Calculated properties

According to r²SCAN, V9Cr3Ni4 in P4/mmm has a volumetric mass density of 6.95 g/cc, a ΔE vs. competing phases of 113 meV/atom, a cohesive energy (E_coh) of 4.48 eV per atom and a total DOS at the Fermi energy of 0.70 per eV per atom. At the r²SCAN level, NaRuSiO5 in No. 15 shows an incompressibility of 115 GPa.